compound	system	method	remark	result
amorphous ternary oxide containing indium and zinc in a mole ratio of 5 to 1	In atom (bonded to 6 O at 2.10 to 2.23 Å), quenched structure 4, no defects	HSE06 on r2SCAN geometries	such values missed their lab check, which had only other elements; a learned potential made the glass; the sign means little, as η is near 1	quadrupole coupling C_Q of ¹¹⁵In 108 MHz
amorphous ternary oxide containing indium and zinc in a mole ratio of 2 to 1	In atom (bonded to 6 O at 2.09 to 2.40 Å), quenched structure 6, no defects	r2SCAN	such values missed their lab check, which had only other elements; a learned potential made the glass	quadrupole coupling C_Q of ¹¹⁵In -271 MHz; field-gradient asymmetry η 0.71
amorphous In-Ga oxide (In:Ga = 2:1)	In atom (bonded to 4 O; to 5 O without the defect; 3.47 Å from the defect) at interstitial H (charge -1; as H on metal; nearest metals In at 1.8 Å, In at 2.0 Å, Ga at 2.7 Å, In at 3.5 Å and In at 3.6 Å)	r2SCAN	such values missed their lab check, which had only other elements; a learned potential made the glass; usually not the lowest form at this charge; includes a lasting rearrangement of the glass	quadrupole coupling C_Q of ¹¹⁵In -296 MHz; field-gradient asymmetry η 0.54
amorphous 3:2:1 indium-gallium-zinc oxide	In atom (bonded to 5 O; 3.59 Å from the defect) at interstitial H (charge +1; as a hydroxyl; nearest metals Zn at 2.4 Å, Ga at 2.5 Å, Zn at 2.5 Å, In at 2.9 Å and In at 3.1 Å)	LAK on r2SCAN geometries	such values missed their lab check, which had only other elements; a learned potential made the glass	quadrupole coupling C_Q of ¹¹⁵In 280 MHz